formula; space group; theory; remark; ΔE_f [eV/atom]
ordered Cd₀.₃₇₅Zn₀.₆₂₅O; No. 156; DFT-LDA; doubtful: it includes the strain energy of another functional's geometry; -1.48